Crystal; System; Theory; Remark; Total formation energy of the relaxed residual defects [eV]
Si3N4; recoiling Si atom, β-Si3N4 structure, bonded to 4 N, 182-atom cell at 0 K, kicked along [-0.23 -0.31 0.54 1], 41° from pointing at a bonded neighbour, on a line that passes 0.8 Å from the N atom 3.8 Å ahead, one trajectory after a recoil of 56.3 eV; r2SCAN; "not checked against measurements; run without spin, though a magnetic state lies lower"; 14.99
Al2O3; recoiling O atom, corundum structure, bonded to 4 Al, 190-atom cell at 0 K, kicked about 3° off [-1010], 48° from pointing at a bonded neighbour, on a line that passes 0.1 Å from the O atom 2.5 Å ahead, one trajectory after a recoil of 22.6 eV; PBEsol on r2SCAN geometries; not checked against measurements; 10.54